## BaGa4O7 in P63/m
r²SCAN results
volume: 13 Å³/atom